DFT results

formula  space group  functional  enthalpy of mixing ΔH$_{mix}$ from the P4/mmm end members WRuNi$_{2}$ and WRuCu$_{2}$ [meV per atom]
W2Ru2CuNi3  Fmmm  RPA@r2SCAN  11.64
WRuCuNi  Pmmm, orthorhombic  RPA@r2SCAN  11.81